DFT results

ωB97M(2) with measured sublimation enthalpies gives the reaction Co(EtCp)2(g) → Co(s) + 5/3 cyclo[C(CHCH3)CHCHCHCH](g) + 7/6 C2H4(g) (remark: the same calculation in ωB97M-V missed its lab check) a reaction enthalpy at 298 K of 3.35 eV. r2SCAN+rVV10 gives the reaction Si-CH3 + HF → Si-F + CH4 of one molecule with one Si-CH3 bond in organosilicate glass (SiCOH) with two methyl groups to three Si (modelled as Si27C18O45H54) (at one 1.83 Å bond picked for a low transition state, with the attacked Si bonded to 3 O and 1 C, and the leaving C to 3 H and 1 Si at angles of 110°, 111° and 113° to the bond, at the transition state) (remark: the glass is a bond-switching model) an imaginary wavenumber with the rest of the glass held still of 737 cm-1, a distance from the attacked Si to the leaving C of 2.07 Å, a distance from the attacked Si to the molecule's F of 1.92 Å, a distance from the molecule's F to the transferred H of 1.22 Å and a distance from the leaving C to the transferred H of 1.31 Å. RPBE gives Mg segregated to the Σ11 (113)[11̄0] symmetric tilt GB in face-centred cubic Cu (areal solute density 1.18 atoms/nm²) (remark: the same calculation in r2SCAN missed its lab check) a segregation energy from its most stable site in bulk Cu (negative if bound) (most stable site) of -0.21 eV. HSE06 on r2SCAN geometries gives an O atom (bonded to 2 Ga and 1 Zn; 3.28 Å from the defect) at interstitial H (charge +1; as a hydroxyl; nearest metals Ga at 2.4 Å, Ga at 2.4 Å, Ga at 2.9 Å, Ga at 3.1 Å and Ga at 3.7 Å) in Ga-Zn-O in the amorphous phase (Ga:Zn at. ratio 1:1) (remark: such values missed their lab check; a learned potential made the glass) a quadrupole coupling C_Q of ¹⁷O of 5.54 MHz. r2SCAN+rVV10 gives polar orthorhombic ZrO₂ (space group 29) with a cation-site Ti fraction of 9.38% (no applied stress, one quasirandom Zr₂₉Ti₃O₆₄ supercell, single-domain homogeneous reversal by way of the T phase (P4_2/nmc)) a mean travel of the anions relative to the cations of 0.534 Å and an effective charge of an anion over its travel of -1.96 e. ωB97M-V//ωB97X-D3(BJ) gives the gas-phase dissociation PH2(SMe)⁺ → PH2⁺ + SMe (remark: not checked against measurements) a dissociation energy at 0 K of 3.83 eV. rev-vdW-DF2//r2SCAN+rVV10 predicts that the removal of one surface atom as W(g) on initially clean W(110) after adsorption of 3.5 F atoms per nm² (simulation cell with a 0.85 nm² cross-section parallel to the surface) (remark: not checked against measurements; an upper bound) has a removal energy (at the easiest site found, with any ligands taken from the surface) of 9.53 eV. rev-vdW-DF2 with HSE06 band edges predicts that Cl on the Se site (Cl_Se) in ordered GeSe₀.₇₅S₀.₂₅ (space group #2) (ordered alloy, 2i site 3-fold coordinated by Ge, average bond length 2.56 Å, elemental reservoirs) (remark: not checked against measurements) has a formation energy with Fermi level in mid gap of -0.31 eV and a most stable charge with Fermi level in mid gap of 1 e. r2SCAN + Boltzmann transport with a constant mean free path gives Ta3Al2C (space group P4132) (r2SCAN structure) (remark: this method missed its lab check) an apparent carrier density from the size of the mean Hall coefficient at 295 K of 0.437 ×10²² cm⁻³ and a Hall mobility at 295 K per nm of mean free path of 4.22 cm²/(V s). optB88-vdW//rev-vdW-DF2 predicts that ligand dissociation (Al(CH₃CH(CH₂)CH₃)3Br* → Al(CH₃CH(CH₂)CH₃)2Br* + CH₃CH(CH₂)CH₃*) on the Al termination of Al₃Ti(110) (remark: the same calculation in rev-vdW-DF2 missed its lab check; only an estimate, as no saddle converged) has an activation barrier from the adsorbed reactant of 0.43 eV. LAK on r2SCAN geometries predicts that a Zn atom (bonded to 4 O; to 5 O without the defect; 3.42 Å from the defect) at interstitial H (charge -1; as a hydroxyl; nearest metals Zn at 2.5 Å, In at 2.8 Å, In at 2.8 Å, Ga at 3.0 Å and Ga at 3.1 Å) in amorphous In-Ga-Zn oxide (In:Ga:Zn = 4:1:1) (remark: such values missed their lab check; a learned potential made the glass; it may ionize in a larger cell; metals trap two of the electrons, and in HSE06 such forms are almost never as stable as charge +1) has a quadrupole coupling C_Q of ⁶⁷Zn of -28.0 MHz. PBE0-D3(BJ)//ωB97X-D3(BJ) predicts that the gas-phase formation of IrH(CO)₃ and CH₂CHCH₂SiH₂SiH₃ from Ir(CH₂CHCH₂)(CO)₃ and Si₂H₆ via ligand exchange (remark: not checked against measurements) has a reaction enthalpy at 298 K of 16.3 kJ/mol.